Computed values

PdNi3 (space group R-3m), (10-10) surface, 5.2 Å film by SOGGA => work function 4.78 eV
Pd7SnP2 (space group Fmmm), (110) surface, 5.9 Å film by PBEsol => work function 4.62 eV
(001)-oriented GeRuSi surface (space group P4/nmm, No. 129), 10.7 Å thick film by BLYP (remark: doubtful) => work function 4.01 eV
(11-20)-oriented CuRu<sub>3</sub>Ta<sub>2</sub>Ti<sub>2</sub> surface (space group R3m, No. 160), 8.7 Å thick film by HSE06 => work function 4.60 eV
(101)-oriented OSc<sub>2</sub> surface (space group I4<sub>1</sub>/amd, No. 141), 11.9 Å thick film by HSE06 => work function 3.12 eV
YAu3 (space group Pmmn), (001) surface, 15.3 Å film by HSE06 => work function 3.55 eV
technetium trichloride (space group C2/m, No. 12), atomically thin sheet, 2 layers thick by r2SCAN => work function 5.59 eV
(110)-oriented Ga<sub>2</sub>LaY surface (space group P4/mmm, No. 123), 15.3 Å thick film by PBEsol => work function 3.20 eV
(100)-oriented Ba<sub>2</sub>Bi<sub>2</sub>Sn surface (space group P4/mbm, No. 127), 12.6 Å thick film by PBEsol => work function 2.89 eV
Co2NiAl5 (space group I4mm), (100) surface, 9.9 Å film by r2SCAN => work function 4.57 eV
HfZrN2 (space group Pmmn), (100) surface, 14.1 Å film by r2SCAN+D3(BJ) => work function 3.92 eV
(100)-oriented AlAsInSb surface (space group Pmmn, No. 59), 17.5 Å thick film by GAM => work function 3.87 eV